First-principles data

Q: What does PBEsol on HSE06 geometries give for the N-Al pair (NO–AlTi) in anatase (O2Ti) (charge +1, spin 1/2, about Cs symmetry, nucleus: Ti with 6 O at 1.91 to 1.97 Å, 4.3 Å from the atom with the most spin, mean of 2 alike)?
A: The A_iso(⁴⁷Ti) is -1.29 MHz, the axial component of the ⁴⁷Ti hyperfine tensor, (A∥ − a_iso)/2 is -0.17 MHz, the e²qQ/h of ⁴⁷Ti is 11.1 MHz and the net spin within the atom's Voronoi cell is 0.001 electrons.